Calculated properties

CuY2O2 in I4/mmm; LDA; DOS near E_F (about ±0.2 eV) 0.227 states/eV per atom
AgW2 in Fmmm; LDA; ΔE_f 0.40 eV/atom
AlCuNiTi in F-43m, (001) in-plane biaxial strain of +1%; LDA; DOS near E_F (about ±0.2 eV) 0.523 states/eV per atom; average Fermi velocity 3.104 10⁵ m/s
Sc2AuAg in P4/mmm; GGA-PBEsol (remark: without LO-TO splitting); highest optical phonon frequency at Γ 235 cm^-1
B1 strontia, uniaxial strain ∥ [110]: +1%; DD-PBE0; calculated min. direct gap 5.655 eV; vs experiment: unstrained SrO (NaCl structure, Fm-3m): smallest direct gap 5.79 eV (2 K, at X)
Mg4PdAg2 in R-3m; SevenNet-0 (machine-learned potential); stiffness matrix element C44 15.20 GPa; Poisson's ratio (Voigt–Reuss–Hill average) 0.349; aggregate compressional wave velocity V_P 3.896 km/s; polycrystalline transverse sound velocity 1.877 km/s; elastic Debye temperature θ_D 232.7 K
NiVZrSi3 in Amm2; HSEsol; volume 14.1 Å³ per atom
ordered Mg0.25Zn0.75O in P-43m, uniaxial strain ∥ [001]: -3%; GGA-PBEsol; volume 11.7 Å³ per atom
SnGaZn2Zr2 in P-6m2; PET-OMAD-S (machine-learned potential); volume 17.9 Å³ per atom
ordered LiCl0.75Br0.25 in Pm-3m, +2.4% biaxial strain in (001), no Poisson relaxation; HSE; lowest Γ-point phonon frequency excluding acoustic modes (imaginary reported as negative) -26.81 cm^-1
Mn2Co3Al in Cmmm; HSE; DOS near E_F (about ±0.2 eV) 0.446 states/eV per atom; near-E_F spin polarization -39.32 %; highest spin moment of any atom 3.929 μ_B
MgLuCuP2 in P3m1; r²SCAN; density 5.883 g/cm³; mean nearest-neighbour (NN) spacing 2.497 Å; length of lattice vector a 3.969 Å; cell parameter along the c axis 6.719 Å; mean bond length between the Lu site and its 12 nearest neighbours 3.055 Å